{"formula": "gas-phase abstraction Ir(acac)(cod) + H → Ir(cyclo[CH2CH2CHCHCH2CHCHCH])(acac) + H2", "case": "acac: acetylacetonate, cod: 1,5-cyclooctadiene", "xc": "ωB97X-D3(BJ)", "entropy of reaction at 298 K and 1 bar [J/(mol K)]": 31.8, "zero-point energy correction to the reaction enthalpy [kJ/mol]": -11.0}
{"formula": "4H-carborundum", "sg": "P6₃mc", "case": "Si-site Cu, 4H polytype, charge -2, spin 1/2, on the hexagonal site of Si, about Cs symmetry, nucleus: C with 3 Si at 1.82 to 1.85 Å and 1 Cu at 2.01 Å, 2.01 Å from the atom with the most spin, mean of 2 alike", "xc": "r2SCAN on HSE06 geometries", "remark": "in a test radical the isotropic part was over 25% off the all-electron value", "¹³C Fermi contact term a [MHz]": 47.3, "axial component b of the carbon-13 hyperfine tensor (A∥ = a + 2b) [MHz]": 19.6}
{"formula": "layered hexagonal AlN, held flat, with Hf substituted on 12.5% of cation sites and 4.17% of cation sites left vacant for charge compensation", "case": "σ = 0, single SQS configuration, Al₄₀Hf₆N₄₈", "xc": "r2SCAN", "remark": "not checked against measurements", "a-axis length [angstrom]": 3.349, "lattice parameter c [angstrom]": 4.245}
{"formula": "Si-terminated fluorite CoSi2(111) / one sheet of h-BN / Si-terminated fluorite CoSi2(111) junction", "case": "listed from the bottom up, matched at 4:9:4 surface cells, close-packed rows parallel, the two leads twinned, taking the sheet's zigzag rows", "xc": "vdW-DF-cx", "remark": "the same calculation in r2SCAN missed its lab check; an idealized interface", "work of adhesion (between the h-BN and the upper CoSi2) [J/m²]": 0.38}
{"formula": "gas-phase reaction Y(OMe)3 + H2O → Y(OH)(OMe)2 + MeOH", "xc": "CCSD(T)//PBE0-D3(BJ)", "remark": "not checked against measurements", "ΔH(298 K) of reaction [kJ/mol]": 6.5}
{"formula": "Cu(100) with 1/4 ML of substitutional Pd in the topmost layer", "xc": "PBEsol", "remark": "the added element's arrangement is assumed", "vacuum work function [eV]": 4.8}
{"formula": "a single Cu adatom on Al(100)", "xc": "RPBE", "remark": "the same calculation in r2SCAN+rVV10 missed its lab check on barriers", "Ed (hopping, easiest direction) [eV]": 0.894, "energy barrier for the exchange mechanism with a surface atom [eV]": 0.351}
{"formula": "gaseous Ta(O)H⁻", "case": "doublet, anion of: hydridooxotantalum", "xc": "ωB97X-D3(BJ)", "r(Ta-O) [angstrom]": 1.726, "r(Ta-H) [angstrom]": 1.840, "θ_H-Ta-O [degrees]": 110}
{"formula": "slab model of the orthorhombic Pca21 Hf₀.₅Zr₀.₅O₂ (100) surface (free-standing, 6 cation layers)", "case": "polar c axis, alternating Hf/Zr planes, 1 × (O → NH) per 26 Å² surface cell on each side", "xc": "r2SCAN+rVV10", "remark": "not checked against measurements", "effective CN in cation plane 1, counted from the surface toward which the polarization points": 4.8, "effective CN in cation plane 2, counted from the surface toward which the polarization points": 6.3, "effective CN in cation plane 3, counted from the surface toward which the polarization points": 6.5, "effective CN in cation plane 4, counted from the surface toward which the polarization points": 6.5, "effective CN in cation plane 5, counted from the surface toward which the polarization points": 6.3, "effective CN in cation plane 6, counted from the surface toward which the polarization points": 4.8}
{"formula": "defective SrTiO₃ in the perovskite structure with 1 O vacancy and 2 Ti-site Y per 4 f.u.", "case": "min-energy config. found, stress = 0, SG Pm, axes apc ≤ bpc ≤ cpc", "xc": "LDA", "remark": "not checked against measurements; omits the quantum motion that keeps real SrTiO3 non-polar; includes local shifts around the defects", "average Ti polar off-centering along a [angstrom]": 0.034, "mean Ti polar displacement ⟨ub⟩ [angstrom]": 0.058, "mean Ti polar displacement ⟨uc⟩ [angstrom]": 0.000, "ionic polarization calculated from formal charges [μC cm⁻²]": 2.2}
{"formula": "o-hafnium(IV) oxide", "sg": "Pca2₁", "case": "O-site C, +1 charge state, spin-1/2, at the O site with 4 Hf neighbors at an average distance of 2.18 Å, near-C1 symmetry", "xc": "DD-PBE0 on HSE06 geometries", "remark": "the electron may be partly the host's own", "combined contribution of all carbon atoms to the net spin magnetisation [electrons]": 0.64, "combined contribution of all hafnium atoms to the net spin magnetisation [electrons]": 0.11, "combined contribution of all oxygen atoms to the net spin magnetisation [electrons]": 0.25}
{"formula": "C", "sg": "Fd-3m", "case": "Br on C's site, charge +1, no free-carrier scattering", "xc": "PBEsol (partly with r2SCAN force constants) + T-matrix and Boltzmann transport", "remark": "the same calculation in r2SCAN missed its lab check on dopants that give free carriers; from a small supercell, whose images affect the defect strongly; the force constants are rough", "critical defect concentration for a 10% drop in κL at 300 K [per cm³]": 1e+18, "critical defect concentration for a 50% drop in κL at 300 K [per cm³]": 1.5e+19}
{"formula": "cleavage of the MgCl–CF₃ bond in gas-phase Mg(CF₃)Cl", "xc": "ωB97M-V//ωB97X-D3(BJ)", "remark": "not checked against measurements", "BDE at 0 K [eV]": 2.91}
{"formula": "gaseous Sn(O)Me2", "case": "name: dimethyloxotin", "xc": "binary-encounter-Bethe (BEB) theory on Hartree-Fock orbitals with an ωB97M-V threshold", "remark": "not checked against measurements", "maximum total electron-impact ionization cross section [Å²]": 11.9, "incident electron energy at maximum ionization cross section [eV]": 72}
{"formula": "reaction Rh(CH₂CHCH₂)(CO)₂* + H* → Rh(CO)₂* + CH₃CHCH₂* on the Rh(111) surface", "xc": "r2SCAN+rVV10//rev-vdW-DF2", "remark": "the same calculation in rev-vdW-DF2 missed its lab check; DFT didn't follow the whole path; the slab's lower magnetic state isn't used", "Ea relative to separately adsorbed reactants [eV]": 1.14}
{"formula": "titanium-doped Hf₀.₅Zr₀.₅O₂, monoclinic P21/c polymorph, 6.25% cation-site doping", "case": "in-plane lattice fixed to the polar phase's (001) plane at -3% biaxial strain, most stable orientation of this phase, one Hf₁₅Zr₁₅Ti₂O₆₄ special quasirandom structure", "xc": "r2SCAN+rVV10", "remark": "not checked against measurements", "mean static dielectric constant at fixed strain": 18.5, "static ε^S33 in the film frame, long axis along the normal and twofold axis in the plane": 15.7, "mean optical dielectric constant": 4.90, "lowest eigenvalue of the clamped static dielectric tensor": 15.3, "middle eigenvalue of the static dielectric tensor at fixed strain": 19.6, "largest eigenvalue of the static dielectric tensor at fixed strain": 20.7}
{"formula": "bare anatase TiO₂(101)", "case": "etch step NF3(g) → F (on 1 Ti) + F (on 2 Ti) + NF (on 1 O), which frees NOF (NF3 breaking its N-F bond), A = 1.16 nm² per surface cell", "xc": "r2SCAN+rVV10", "TS Bader partial charge on the reacting Ti atom [e]": 2.37, "TS Bader partial charge on the reacting O atom [e]": -1.01, "TS Bader partial charge on the reacting N atom [e]": 0.88, "TS Bader partial charge on the reacting F atom [e]": -0.56}
{"formula": "hydroxylated α-cristobalite SiO₂(101) (4.9 OH/nm², single silanols)", "case": "etch step (*O)3Si(CF3) + HF(g) + H2O(g) → (*O)2SiF(CF3) + *OH + H2O(g) (HF breaking the Si-O back bond, with H2O as the proton's relay), 1.63 nm² slab model", "xc": "rev-vdW-DF2//r2SCAN+rVV10", "remark": "not checked against measurements; a better way to the gas may need less; the product is barely a minimum", "desorption energy E_des of the volatile product [eV]": 0.64}
{"formula": "amorphous Si₅₂N₅₆H₁₆ (a model of Si-rich SiN:H at 13 at.% H concentration)", "case": "reaction Si-N + HF → Si-F + H-N of one molecule with one Si-N bond, minimum over the sampled bonds of this type", "xc": "PBE0-D3(BJ) on r2SCAN+rVV10 geometries", "remark": "barely checked against measurements; the glass is a bond-switching model; probably about 0.2 eV too low, to judge by coupled cluster on molecules; the molecule may have easier ways to react; the attacked bond doesn't fully break", "transition state energy ETS (referenced to the free gas and pristine glass) [eV]": -0.24}
{"formula": "the Al vacancy on Al-terminated θ-CuAl2(110)", "case": "top atoms shifted to the lowest form found in the cut's own cell", "xc": "PBEsol", "remark": "not checked against measurements", "effective formation energy (stoichiometric bulk reference, 300 °C) [eV]": 0.52}
{"formula": "α-AlF₃(01-12) at the pentacoordinated surface site", "case": "reaction Al* + 3 F* + 2 Sn(acac)2(g) → Al vacancy + AlF(acac)2(g) + 2 SnF(acac)(g) at a top Al atom (originally bonded to 5 F), A = 1.92 nm² per surface cell", "xc": "RPBE//r2SCAN+rVV10", "remark": "r2SCAN+rVV10 missed its lab check on which materials etch", "net reaction energy per atom removed [eV]": 1.59}
{"formula": "gaseous TeO", "case": "name: tellurium monoxide", "xc": "ωB97X-D3(BJ)", "net atomic charge of tellurium in the Hirshfeld scheme [e]": 0.32, "net atomic charge of oxygen in the Hirshfeld scheme [e]": -0.32, "Hirshfeld ρs(Te)": 1.35, "Hirshfeld ρs(O)": 0.65}
{"formula": "EtI adsorbed on bare monoclinic WO3(001)", "case": "molecularly adsorbed at 0.92 per nm²", "xc": "r2SCAN+rVV10", "Q_Bader(adsorbate), net [e]": 0.15, "change in vacuum level on adsorption [eV]": -0.65}
{"formula": "titanium–indium neutral-atom pair in isolation", "case": "head-on impact, CM-frame energies, lowest electronic state obtained", "xc": "scalar-relativistic ωB97M-V", "remark": "not checked against measurements", "closest-approach distance at 1000 eV [angstrom]": 0.605, "closest-approach distance at 3000 eV [angstrom]": 0.4178}
{"formula": "clean, 2×1-reconstructed (001) face of silicon", "case": "band of the Si-H stretch of SiH bonded to C and two Cl (one mode per cell) at the reacting site after the step SiH2Cl2(g) → SiHCl2* + H* (at the two atoms of one dimer (bare Si and bare C)), A_cell = 2.4 nm²", "xc": "rev-vdW-DF2", "remark": "the product may have lower forms", "harmonic vibrational frequency [1/cm]": 2141}
{"formula": "gas-phase DEA reaction IrBr(CO)₂ + e⁻ → Ir(CO)₂⁻ + Br", "xc": "ωB97M-V//ωB97X-D3(BJ)", "remark": "not checked against measurements", "0 K thermochemical threshold energy [eV]": 1.54}
{"formula": "ordered In₀.₇₅Al₀.₂₅As", "sg": "P-43m", "case": "In-site Sb, atomically ordered alloy", "xc": "HSE06", "remark": "a further charge may be stable", "upper limit of the stable charge-state range [e]": 2, "lower limit of the stable charge states [e]": 0.00}
{"formula": "B-ditantalum pentoxide", "case": "Ta-site Cu", "xc": "HSE06", "minimum Cu–O interatomic distance in charge state -3 [angstrom]": 1.90, "off-center displacement of Cu (charge state -3) [angstrom]": 0.09, "minimum Cu–O interatomic distance in charge state -4 [angstrom]": 2.02, "off-center displacement of Cu (charge state -4) [angstrom]": 0.08}
{"formula": "monoclinic (P21/c) HfO2 with La on 6.25% of the cation sites and W on 3.12% of the cation sites", "case": "stress-free, one quasi-random Hf29La2WO64 cell", "xc": "HSE06 on r2SCAN+rVV10 geometries", "remark": "not checked against measurements", "calculated band-gap energy (counting any defect levels) [eV]": 3.9}
{"formula": "gaseous GeF4(CO)", "xc": "PBE0-D3(BJ)", "Ge-F bond distance, center to ligand [angstrom]": 1.687, "Ge-C bond distance, center to ligand [angstrom]": 3.177, "IAO atomic charge at the Ge centre [e]": 2.02, "Bader charge of the central Ge atom [e]": 2.73}
{"formula": "bare (0001)-oriented ruthenium surface", "case": "C atom (bonded to 3 H and Si; one of 3 alike) of intact adsorbed SiMe3(NMe2), coverage = 0.99/nm2", "xc": "r2SCAN ΔSCF on r2SCAN+rVV10 geometries", "remark": "its lab check passed, but had no case like this; the hole is probably overscreened in this small cell; a charge-transfer final state, so the main line may lie higher", "Fermi-referenced C 1s XPS binding energy calibrated to a single measured peak [eV]": 285.13}
{"formula": "c(4×4)α reconstruction of clean GaAs(001)", "case": "reaction Zn(CH3)2(g) → ZnCH3* + CH3* (dissociative adsorption; ZnCH3 goes to the Ga atom and CH3 to the As atom) at the two atoms of one dimer (bare Ga and bare As), at the center dimer of a dimer block, 1.28 nm² supercell", "xc": "transition-state theory on HSE06-D3(BJ)//r2SCAN+rVV10", "remark": "r2SCAN+rVV10 missed its lab check on barriers; a barrierless path may exist; a lower path may exist", "log10 of the gas-surface reaction rate in s⁻¹ per free site at a reactant gas pressure of 1 Torr and 400 °C": 1.6, "log10 of the gas-surface reaction rate in s⁻¹ per free site at a reactant gas pressure of 1 Torr and 550 °C": 1.7, "log10 of the gas-surface reaction rate in s⁻¹ per free site at a reactant gas pressure of 1 Torr and 700 °C": 1.8, "log10 k (s⁻¹) for barrier crossing from the adsorbed state, 400 °C": 7.8, "log10 k (s⁻¹) for barrier crossing from the adsorbed state, 550 °C": 8.6, "log10 k (s⁻¹) for barrier crossing from the adsorbed state, 700 °C": 9.1}